Computed values

Task: estimate the HSE result for a calcium vacancy defect in BaCa(CO<sub>3</sub>)<sub>2</sub> in P2<sub>1</sub>/m, monoclinic (remark: further charges may be stable).
Answer: (-2/-1) level relative to the valence band maximum 1.00 eV and (-2/-1) level's depth below the conduction band minimum 5.72 eV

Task: estimate the r2SCAN with HSE06 band edges result for Mg vacancy in MgHgSi2P4 in I-4 (remark: further charges may be stable).
Answer: (+3/+4) level relative to the valence band maximum 0.27 eV, (+3/+4) level's depth below the conduction band minimum 1.93 eV, (-1/+3) level relative to the valence band maximum 0.45 eV, (-1/+3) level's depth below the conduction band minimum 1.75 eV, (-2/-1) level relative to the valence band maximum 0.80 eV and (-2/-1) level's depth below the conduction band minimum 1.40 eV

Task: estimate the r2SCAN with HSE06 band edges result for erbium substituting for palladium in PdB<sub>2</sub>O<sub>4</sub> in I-42d, tetragonal (Wyckoff site 4a, x = 0, y = 0, z = 0) (remark: further charges may be stable; 4f levels left out).
Answer: (0/+1) level relative to the valence band maximum 2.19 eV and (0/+1) level's depth below the conduction band minimum 0.74 eV

Task: estimate the HSE result for Li on Ca's site in CaAu2O4 in I41/a (remark: further charges may be stable).
Answer: (-1/0) level relative to the valence band maximum 0.71 eV and (-1/0) level's depth below the conduction band minimum 2.64 eV